Calculated properties

a mean-field microkinetic model on r2SCAN+rVV10//rev-vdW-DF2 (worse than guessing on published processes) gives thermal ALD of Ru on Ru(0001) from RuH2(PF3)4, then O2, then H2 (doses: 10 Pa for 2 s then 100 Pa for 10 s then 100 Pa for 10 s, with 5 s purges) (remark: this model missed its lab check; no growth of Ru; that may be false, as this functional puts deposition too far uphill; a gap in growth may be false, as a full layer can jam in the model) a net Ru growth per cycle (200 °C) of 0.00 atoms/nm².